Calculated properties

Ba4SSe3 (#166) by PET-MAD-S 1.6 (machine-learned potential) → formation energy -2.4 eV per atom